First-principles data

We ran r2SCAN meta-GGA on Ni2CuIn2(10-10) (P-3m1) (d_slab = 10.7 Å) and found that its near-Fermi-level density of states (DOS, window half-width ≈ 0.2 eV) is 0.544 states/eV per atom.
When SrPd2Al (Pmmn) is calculated with GGA-PBEsol, the near-Fermi-level density of states (DOS, window half-width ≈ 0.2 eV) is 0.338 states/eV per atom.
We ran WC on Ag5Cu3(100) (I4mm) (d_slab = 7.9 Å) (remark: doubtful) and found that its near-Fermi-level density of states (DOS, window half-width ≈ 0.2 eV) is 0.355 states/eV per atom.
We ran r2SCAN meta-GGA on MgZrNi2(010) (Amm2) (d_slab = 6.7 Å) and found that its near-Fermi-level density of states (DOS, window half-width ≈ 0.2 eV) is 0.883 states/eV per atom.
When trinickel aluminide(001) (Pmmn) (d_slab = 8.6 Å) is calculated with r2SCAN meta-GGA, the near-Fermi-level density of states (DOS, window half-width ≈ 0.2 eV) is 1.216 states/eV per atom.
When Y2Sb(001) (Pnma) (d_slab = 14.4 Å) is calculated with r2SCAN meta-GGA, the near-Fermi-level density of states (DOS, window half-width ≈ 0.2 eV) is 1.120 states/eV per atom.
When Sc5RhAg4(101) (P4/mmm) (d_slab = 13.0 Å) is calculated with vdW-DF3-opt1, the near-Fermi-level density of states (DOS, window half-width ≈ 0.2 eV) is 0.944 states/eV per atom.
When a 2D sheet of TaSnS4 (P2_1/m) (thickness of 2 layers) is calculated with rVV10, the near-Fermi-level density of states (DOS, window half-width ≈ 0.2 eV) is 0.244 states/eV per atom.